Calculated properties

Calculations on an O atom (bonded to 4 In; 3.77 Å from the defect) at interstitial H (charge -1; as H on metal; nearest metals In at 1.9 Å, In at 2.0 Å, In at 2.8 Å, In at 3.0 Å and In at 3.3 Å) in In<sub>2</sub>O<sub>3</sub> in the amorphous state with DFT (r2SCAN) (remark: such values missed their lab check; a learned potential made the glass; usually not the lowest form at this charge) yield a quadrupole coupling C_Q of ¹⁷O of 1.99 MHz and a field-gradient asymmetry η of 0.61.